Simulation summary

Compound & Symmetry & Functional & Result \\
\hline
Tl3MnCl5 & I4/mcm & HSE06 & size of the largest magnetic moment inside any manganese atomic sphere 4.32 Bohr magnetons \\
Pa2In2S5 & Cmce, orthorhombic & HSE06 & size of the largest magnetic moment inside any protactinium atomic sphere 0.84 Bohr magnetons \\
FeCdTeO6 & P42nm, tetragonal & HSE06 & size of the largest magnetic moment inside any iron atomic sphere 3.91 Bohr magnetons; size of the largest magnetic moment inside any oxygen atomic sphere 0.21 Bohr magnetons \\
Pd3AgO6 & Cmmm, orthorhombic & HSE06 & size of the largest magnetic moment inside any silver atomic sphere 0.48 Bohr magnetons; size of the largest magnetic moment inside any oxygen atomic sphere 0.24 Bohr magnetons \\
MoSiP3O11 & R-3c & HSE06 & size of the largest magnetic moment inside any molybdenum atomic sphere 1.78 Bohr magnetons \\
Ag2IrO4 & C2/m & HSE06 & size of the largest magnetic moment inside any iridium atomic sphere 0.37 Bohr magnetons; size of the largest magnetic moment inside any oxygen atomic sphere 0.13 Bohr magnetons \\
IrK3O4 & I4/mmm, tetragonal & HSE06 & size of the largest magnetic moment inside any iridium atomic sphere 0.69 Bohr magnetons; size of the largest magnetic moment inside any oxygen atomic sphere 0.22 Bohr magnetons \\
Sr2RhTiO6 & C2/m & HSE06 & size of the largest magnetic moment inside any rhodium atomic sphere 0.56 Bohr magnetons \\
CuSeO3·2H2O & P212121 & HSE06 & size of the largest magnetic moment inside any copper atomic sphere 0.77 Bohr magnetons \\
V2Ce3N6 & I4/mmm, tetragonal & HSE06 & size of the largest magnetic moment inside any cerium atomic sphere 0.88 Bohr magnetons \\
MnCdK2Cl6 & Fm-3m, cubic & HSE06 & size of the largest magnetic moment inside any manganese atomic sphere 4.45 Bohr magnetons \\
C18H26CuN4O8S2 & P-1 & HSE06 & size of the largest magnetic moment inside any copper atomic sphere 0.73 Bohr magnetons \\
TlCoGaF6 & C2 & HSE06 & size of the largest magnetic moment inside any cobalt atomic sphere 2.66 Bohr magnetons \\
KRb2As2 & C2/c, monoclinic & HSE06 & size of the largest magnetic moment inside any arsenic atomic sphere 0.16 Bohr magnetons \\
PaMn2Rb3O8 & C2, monoclinic & HSE06 & size of the largest magnetic moment inside any manganese atomic sphere 2.30 Bohr magnetons \\
AuAg7F12 & Immm, orthorhombic & HSE06 & size of the largest magnetic moment inside any silver atomic sphere 0.57 Bohr magnetons \\